Simulation summary

When orthorhombic Bi5Ca3Pd6 in Immm is calculated with DFT (r2SCAN), the bulk resistivity times mean free path along the axis where the product is largest is 26.7 ×10⁻¹⁶ Ω m².
When monoclinic AcRb3Se6Y2 in C2/m is calculated with r²SCAN+rVV10, the EFG tensor eigenvalue Vzz for Y is 1.18 ×10²¹ V/m², the asymmetry parameter η of the Y EFG tensor is 0.07, the EFG tensor eigenvalue Vzz for Ac is 14.4 ×10²¹ V/m² and the asymmetry parameter η of the Ac EFG tensor is 0.03.
We ran r²SCAN+rVV10 on monoclinic K2Sb2Se6Ti in C2/m and found that its electron effective mass m* is 2.80 m0.
We ran DFT (r2SCAN) on monoclinic AgCuS4 in P2/c and found that its modulus of rigidity is 19.1 GPa, its Young's modulus (Y) is 50.2 GPa, its transverse contraction ratio is 0.31, its theoretical density is 4.27 g/cm^3, its bulk modulus under hydrostatic loading is 41.3 GPa and its Ranganathan–Ostoja-Starzewski anisotropy index is 1.2.
When trigonal AuO6SbTe in P-31c is calculated with DFT (r2SCAN), the plasma energy is 1.12 eV, the rms electron group velocity at EF is 2.22 ×10⁵ m/s, the ρ0λ product is 129 ×10⁻¹⁶ Ω m², the minimum plasma energy ħω_p is 1.10 eV, the largest principal value of ωp is 1.13 eV and the resistivity–mean free path product along the best axis is 118 ×10⁻¹⁶ Ω m².
We ran DFT (r2SCAN) on orthorhombic NbSV2 in Cmcm and found that its atomic volume is 13.7 A^3/atom.
We ran DFT (r2SCAN) on monoclinic RhYZn11 in C2/m and found that its hyperbolic bandwidth is 0.00 eV and its ⟨ε2^inter⟩ (800–2500 nm) is 55.
When orthorhombic BaF11Y3 in Pmma is calculated with DFT (r2SCAN), the energy separation ΔE to the next valence band is 0.00 eV.
We ran r²SCAN+rVV10 on monoclinic CeRb3Te6Y2 in C2/m and found that its mean net atomic charge of Rb from Bader analysis is 0.78 e, its mean net atomic charge of Ce from Bader analysis is 1.72 e, its mean net atomic charge of Y from Bader analysis is 1.89 e and its mean net atomic charge of Te from Bader analysis is -1.31 e.
We ran hybrid DFT (HSE06) on tetragonal Ga2NaTe4Tl in I422 and found that its calculated band gap is 1.58 eV.
When recoil-free γ-ray resonance absorption by iridium-193 in cubic IrNiSnZr in F-43m is calculated with DFT (r2SCAN), the Ir Mössbauer isomer shift with respect to iridium metal is 0.47 mm/s and the iridium quadrupole splitting Δ is 0.00 mm/s.
We ran r²SCAN+rVV10 on orthorhombic Cs3I5Na2 in Immm and found that its mh* (∥ b) is 1.9 m0, its effective mass of holes in the a direction is 2.8 m0 and its hole effective mass along [001] is 5.0 m0.